{"compound": "GaAs(100)-(2×2), ending in As-S pairs", "system": "recoil ejection of As from the surface, kick along the outward normal to the As atom, which has 2 As-Ga and 1 As-S bonds to the surface and is outermost, 1.28 nm² cell at 0 K, one trajectory after a recoil of 6.679 eV", "method": "r2SCAN molecular dynamics", "kinetic energy of the As along the normal (at 286.47 fs) [eV]": 0.15}
{"compound": "PH* dissociation to H* and P* on the Al-terminated Ni2Al3(10-11) surface", "method": "optB88-vdW//rev-vdW-DF2", "remark": "the same calculation in rev-vdW-DF2 missed its lab check", "activation barrier from the adsorbed reactant [eV]": 0.27}
{"compound": "ZrSiO4", "space_group": "I41/amd", "system": "Al on Si's site next to P on Si's site, in its lowest form at each charge", "method": "HSEsol", "remark": "not checked against measurements", "relaxation volume (charge 0) [Å³]": 2.7, "slope of the formation energy with tensile biaxial strain in the (001) plane (charge 0) [meV/%]": -28, "slope of the formation energy with tensile strain under uniaxial stress along [100] (charge 0) [meV/%]": -13}
{"compound": "W(110)-(2×1)-O (0.5 ML, threefold hollow sites) after adsorption of 7.1 Cl atoms/nm²", "system": "reaction 1/2 Cl2(g) → Cl(surface), periodic surface cell, 1.13 nm² in area", "method": "r2SCAN+rVV10", "remark": "this method missed its lab check; a rebuilt layer, which a real surface needn't reach", "mean reaction energy (from zero up to this coverage) [eV]": -2.19, "mean reaction energy (from 3.5 per nm² up to this coverage) [eV]": -1.72}
{"compound": "I-adsorbed Ru(10-10) (θ = 2.2 I/nm², initially adsorbate-free surface)", "system": "periodic surface cell, 0.92 nm² in area", "method": "r2SCAN+rVV10", "remark": "from a provisional projection; r2SCAN+rVV10's magnetism here may be an artefact", "mean ICOHP of the intact back bonds to Ru before the modification (surface Ru bonded to 1 I of the added atoms) [eV]": -1.64, "mean ICOHP of the intact back bonds to Ru after the modification (surface Ru bonded to 1 I of the added atoms) [eV]": -1.57}
{"compound": "Si3H8* → SiH3SiH2SiH2* + H* on the Si-terminated NbSi2(10-12) surface with 7.8 CH3/nm² preadsorbed", "system": "slab area 1.53 × 10⁻¹⁴ cm² per cell", "method": "r2SCAN+rVV10//rev-vdW-DF2", "remark": "the same calculation in rev-vdW-DF2 missed its lab check on clean surfaces' barriers; the surface itself rearranges; may include a further rebuilding of the surface; getting through the layer probably has a higher barrier; the top lies below the separated reactants or products", "energy of the transition state relative to the gas-phase reactant [eV]": -0.41}
{"compound": "O-covered Ir(111) (0.25 ML, fcc sites, 2×2)", "system": "N atom (in C10H28N5Ta; bonded to H, 2 C and Ta) of reacted Ta(NMe2)5 (split into C10H28N5Ta (on Ir and O) and 2 × H (on Ir)), coverage = 0.98/nm2", "method": "PBEsol ΔSCF on r2SCAN+rVV10 geometries", "remark": "not checked against measurements; other products may be lower", "core-level N 1s binding-energy shift (relative to N bonded to 2 C and Ta in gaseous Ta(NMe2)5, a mean over 5 such atoms, after adding the adsorbate-free surface's work function) [eV]": 2.14}
{"compound": "single fluorine atom on the (110) face of silver", "method": "transition-state theory on r2SCAN+rVV10", "remark": "this method missed its lab check on barriers; only a scale, as the barrier is under 3 kT", "rate per path of hopping in the easiest direction (25 °C) [s⁻¹]": 1.4e+12, "rate per path of hopping in the easiest direction (100 °C) [s⁻¹]": 1.8e+12, "rate per path of hopping in the easiest direction (250 °C) [s⁻¹]": 2.4e+12, "rate per path of hopping in the easiest direction (400 °C) [s⁻¹]": 2.8e+12}